First-principles data

## a regular Si-Si bond with added 2 Cl near the interface of nitrided SiO2 on Si(001), 1.2 Å into the Si from interface 1
HSE06 results
remark: one site in one model; the defect moves or rebonds away from this site; not checked against measurements
reaction energy ΔE for passivation with a reservoir of Cl₂ molecules (Fermi level in the middle of the silicon band gap, negative when exothermic): -0.65 eV
passivation reaction energy (negative if exothermic) from 2 HCl, releasing H2 (Fermi level at mid-gap of Si): 1.31 eV

## N_2O≡Si• dangling bond with added Cl, near the Si₂N₂O/Si(001) interface, 3.4 Å deep in a-Si₂N₂O, measured from interface 2
HISS results
remark: one site in one model; the site was built around H, so may be tight; a lower structure may be missing; not checked against measurements
reaction energy ΔE for passivation with a reservoir of Cl₂ molecules (Fermi level in the middle of the silicon band gap, negative when exothermic): -0.09 eV
energy of the passivation reaction consuming HCl and liberating 1/2 H₂, for a Fermi level in the middle of the Si gap (negative values exothermic): 0.93 eV

## an O vacancy with added Cl near the interface of monoclinic HfO2(001) on amorphous SiO2, 0.7 Å into the monoclinic HfO2 from interface 1
HSE06 results
remark: one site in one model; the defect moves or rebonds away from this site; not checked against measurements
passivation reaction energy (negative if exothermic) exchanging atoms with Cl2 molecules (Fermi level at mid-gap of monoclinic HfO2): -0.51 eV
passivation reaction energy (negative if exothermic) from HCl, releasing 1/2 H2 (Fermi level at mid-gap of monoclinic HfO2): 0.47 eV

## regular As-As bond with an added Cl atom near the Al₂O₃/As-terminated In₀.₅Ga₀.₅As(001) interface, interface 1 (Al₂O₃ on the upper As-terminated In₀.₅Ga₀.₅As(001) face), 1.2 Å into the In₀.₅Ga₀.₅As
r2SCAN results
remark: one site in one model; the passivant doesn't stay bonded at the defect; includes a wider rearrangement of the stack; not checked against measurements
passivation reaction energy relative to Cl₂ molecules, with the Fermi level at In₀.₅Ga₀.₅As midgap (negative if exothermic): -1.97 eV
passivation energy using HCl, liberating 1/2 H₂, negative when exothermic, with EF at gap centre of In₀.₅Ga₀.₅As: -1.00 eV